DFT results

When Al₂Na₂PoTe₃ (Fmm2) is calculated with DFT (r2SCAN), the highest zone-centre vibration of the computed cell is 335.8 cm⁻¹ and the energy of mixing from NaAlPo2 and NaAlTe2 in the I4/mcm structure is 2.383 meV/atom.

When Bi₂SnZn (R3m) is calculated with HISS+SOC, the volume is 34.4 Å³ per atom.

When CuPtY₂ (Amm2) is calculated with DFT-PBEsol, the formation energy is -0.77 eV per atom.

We ran DFT (r2SCAN) on KNaLi2S2 (P4mm) and found that its calculated band gap is 3.42 eV.

When CuRuNbMo (P2/m) is calculated with r2SCAN+rVV10, the calculated band gap is 0.00 eV.

When barium bismuth oxyborate (C2/m) is calculated with SevenNet-l3i5 (machine-learned potential), the volume is 16.3 Å³ per atom.

When NaLiBeS2 (Ima2) is calculated with DFT (r2SCAN), the mean distance from Li to its 10 nearest neighbours is 2.912 Å.

We ran DFT-PBEsol on NiPtCoMn (Pmmm) (ε_biax = +1.5% in the (001) plane, all other strains zero) and found that its magnetic moment is 1.14 μB per atom.

When Ni₁₀MoCr (I4/mmm) is calculated with PET-OMat-S (machine-learned potential), the transverse speed of sound in a polycrystal is 3.131 km/s and the elastic Debye temperature is 465.7 K.

We ran r2SCAN+rVV10 on SrHfCoAs2 (I-4m2) and found that its magnetic moment is 0.21 μB per atom.

When scheelite-type ScVO4 (I41/a) (-0.75% biaxial strain in the (001) plane) is calculated with DFT-PBEsol, the energy relative to the unstrained cell is 1.259 meV/atom and the mean in-plane stress, positive in tension is -2.650 GPa.

We ran DFT (r2SCAN) on CdPb₂S₂Se (Cm) (+2% equibiaxial strain in (001)) and found that its energy relative to the unstrained cell is 4.114 meV/atom and its mean in-plane stress, positive in tension is 1.185 GPa.

When LuRb₃Br₆ (R3̄) is calculated with DFT-PBEsol, the electron effective mass is 0.37 electron masses.

We ran DFT-PBEsol on Ga₂Ag₃Dy (P6/mmm) (remark: doubtful) and found that its density of states within about 0.2 eV of the Fermi level is 1.520 states/eV per atom and its spin polarisation near the Fermi level is -68.10 %.

When BaCuBiTe3 (P21/m) is calculated with DFT (r2SCAN) (remark: doubtful), the hole mass (harmonic mean over directions) is 0.924 m_e.

When CdIn₂F₄ (I4/mmm) (+2.4% equibiaxial strain in (001)) is calculated with r2SCAN+rVV10, the lattice constant a is 3.931 Å, the lattice constant c is 15.05 Å, the density is 5.968 g/cm³, the mean distance to the nearest neighbour is 2.378 Å, the shortest distance from In to its first shell of neighbours is 2.404 Å and the longest distance from In to its first shell of neighbours is 2.404 Å.